DFT results

HSE06 gives strontium thiogallate(010) surface [Cccm, #66] (a half layer of Sr termination above S, from the bulk band edges) a CBM depth below vacuum of 1.13 eV.
r2SCAN predicts that the (001) surface of SrVHTeO6 [P21/c] (ending in O over O and Sr, from the bulk band edges) has a CBM depth below vacuum of 3.44 eV.
PBE0 predicts that Ba on Hf's site next to Ta on Hf's site in monoclinic HfO2 [P21/c] (remark: the host may rearrange around Ba_Hf–Ta_Hf(+1); the host may rearrange around Ba_Hf(0)) has an E_bind (positive if bound) for Ba_Hf⁰ + Ta_Hf¹⁺ -> (Ba_Hf–Ta_Hf)¹⁺ of 0.29 eV.
HSE06 predicts that Si incorporated on the As sublattice in InAsS4 [I-4, #82] has a transition level ε(1+/1−) measured from the VBM of 0.73 eV and a transition level ε(1+/1−) measured down from the CBM of 2.20 eV.
r2SCAN gives the (101) surface of ThNi2B2C [I4/mmm] (ending in half a plane of Th over Ni) a work function φ of 2.44 eV.
r2SCAN predicts that AgTi4(PO4)6(100) surface [P-1, #2] (AgO (out of AgO2) termination above O) has a work function φ of 7.19 eV.
r²SCAN+rVV10 with HSE06 band edges predicts that P incorporated on the S sublattice in RbDyS2 [R-3m, #166] (remark: 4f levels left out) has a transition level ε(3+/2+) measured from the VBM of 0.41 eV, a transition level ε(3+/2+) measured down from the CBM of 2.78 eV, a transition level ε(2+/1+) measured from the VBM of 0.62 eV, a transition level ε(2+/1+) measured down from the CBM of 2.57 eV, a transition level ε(1+/0) measured from the VBM of 0.73 eV and a transition level ε(1+/0) measured down from the CBM of 2.46 eV.
HSE06 predicts that C migration by the interstitial mechanism in Si [Fd-3m] (diamond-cubic, charge 0) has a migration barrier for 3D percolation of 0.74 eV.
r²SCAN with HSE06 band edges gives a Co interstitial in t-zirconia (remark: further charges may be stable) an emission FWHM at 300 K for hole capture in charge state +1 of 0.60 eV.
r2SCAN predicts that the (011) surface of TiFe6Al6 [Immm] (ending in half a plane of Fe over 2 Al) has a Fe magnetic moment (topmost sites, within atomic spheres) of 2.83 Bohr magnetons.
r²SCAN+rVV10 with HSE06 band edges gives a Se vacancy in Rb4Th2(P2Se6)3 [P-1, #2] (Wyckoff position 2i (0.27, 0.03, 0.98)) (remark: further charges may be stable; From another starting structure this defect rearranged the whole cell, so a lower form exists, its energies are upper limits, and its levels may be wrong) a number of unpaired electrons in the +1 charge state of 1 and a number of unpaired electrons in the 0 charge state of 0.00.
DD-RSH-CAM gives Al incorporated on the Si sublattice in BaSr2MgSi2O8 [P-3m1, #164] a transition level ε(2+/1+) measured from the VBM of 0.68 eV, a transition level ε(2+/1+) measured down from the CBM of 7.88 eV, a transition level ε(1+/0) measured from the VBM of 1.45 eV, a transition level ε(1+/0) measured down from the CBM of 7.10 eV, a transition level ε(0/1−) measured from the VBM of 2.64 eV and a transition level ε(0/1−) measured down from the CBM of 5.91 eV.
r2SCAN predicts that Mg2TiIr5B2(210) surface [P4/mbm, #127] (Mg termination above TiIr3) has a work function φ of 3.90 eV.
r2SCAN predicts that indium disilicate(001) surface [C2/m, #12] (a half layer of In termination above 2 O) has a surface relaxation Δz of the outer In atoms (relative to the slab center, outward positive) of -1.24 Å.
HSE06 predicts that a H interstitial in Mg8B5N10I [Imma, #74] has a transition level ε(1+/1−) measured from the VBM of 2.87 eV and a transition level ε(1+/1−) measured down from the CBM of 1.06 eV.
r²SCAN+U predicts that the (001) surface of CsCrP2O7 [P21/c] (ending in O over O and Cs) has a surface relaxation Δz of the outer O atoms (relative to the slab center, outward positive) of 0.05 Å.